Calculated properties

crystal	space group	case	method	remark	result
C	Fd-3m, #227	Zn on a lattice site (ZnC), charge +1, spin 3/2, about Td symmetry, nucleus: C with 4 C at 1.50 to 1.55 Å, 1.5 Å from the atom with the most spin, mean of 12 alike	DD-PBE0 on HSE06 geometries	-	isotropic ¹³C hyperfine coupling a -3.76 MHz; axial ¹³C hyperfine coupling b (A∥ = a + 2b) 1.08 MHz; net spin on the atom (in its Voronoi cell) 0.017 electrons
4H-SiC	-	Ga-B pair (GaSi–BSi), 4H polytype, charge -1, spin 1/2, on the hexagonal site of Si and the hexagonal site of Si, about C1 symmetry, nucleus: C with 1 B at 1.82 Å and 3 Si at 1.88 to 1.89 Å, 2.72 Å from the atom with the most spin	HSE06	-	isotropic ¹³C hyperfine coupling a 43.9 MHz; axial ¹³C hyperfine coupling b (A∥ = a + 2b) 11.5 MHz; net spin on the atom (in its Voronoi cell) 0.112 electrons; net s spin on the atom (in its PAW sphere) 0.008 electrons; net p spin on the atom (in its PAW sphere) 0.065 electrons
alpha-quartz SiO2	-	S-C pair (SO–CSi), charge -1, spin 1/2, about C1 symmetry, nucleus: C with 3 O at 1.33 to 1.36 Å, part of the defect and with the most spin	DD-PBE0 on HSE06 geometries	a lower, rearranged state exists	isotropic ¹³C hyperfine coupling a 479 MHz; axial ¹³C hyperfine coupling b (A∥ = a + 2b) 71.9 MHz; net spin on the atom (in its Voronoi cell) 0.675 electrons
Ge	-	C interstitial (C_i), at the measured lattice, charge +1, spin 1/2, about C2v symmetry, nucleus: C with 3 Ge at 1.86 to 1.95 Å, part of the defect and with the most spin	PBEsol on HSE06 geometries	-	isotropic ¹³C hyperfine coupling a 56.5 MHz; axial ¹³C hyperfine coupling b (A∥ = a + 2b) 43.9 MHz; net spin on the atom (in its Voronoi cell) 0.510 electrons
α-Al2O3	R-3c	C on Al's site next to a vacancy of Al, charge 0, spin 1, about C1 symmetry, nucleus: C with 3 O at 1.28 to 1.29 Å, part of the defect, 6.87 Å from the atom with the most spin	PBEsol on HSE06 geometries	the ground state is unsure	isotropic ¹³C hyperfine coupling a -0.07 MHz; axial ¹³C hyperfine coupling b (A∥ = a + 2b) 0.24 MHz; net spin on the atom (in its Voronoi cell) 0.000 electrons
baddeleyite-type HfO2	-	Mg-C pair (MgHf–CO), charge -1, spin 1/2, on the O site with 3 Hf at a mean 2.08 Å, about C1 symmetry, nucleus: C with 1 O at 1.39 Å, 2 Hf at 2.21 to 2.47 Å and 1 Mg at 2.34 Å, part of the defect and with the most spin	PBEsol on HSE06 geometries	this charge is never the stable one	isotropic ¹³C hyperfine coupling a 46.8 MHz; axial ¹³C hyperfine coupling b (A∥ = a + 2b) 53.2 MHz; net spin on the atom (in its Voronoi cell) 0.586 electrons
ordered Hf0.5Zr0.5O2	Pc, #7	C-Al pair (CO–AlZr), polar orthorhombic phase, Hf and Zr in alternate (001) planes, charge 0, spin 1/2, on the O site with 1 Hf and 2 Zr at a mean 2.11 Å, about C1 symmetry, nucleus: C with 1 O at 1.48 Å, 1 Al at 1.94 Å and 1 Hf at 2.31 Å, part of the defect and with the most spin	r²SCAN on HSE06 geometries	in a test radical the isotropic part was over 25% off the all-electron value	isotropic ¹³C hyperfine coupling a 154 MHz; axial ¹³C hyperfine coupling b (A∥ = a + 2b) 69.9 MHz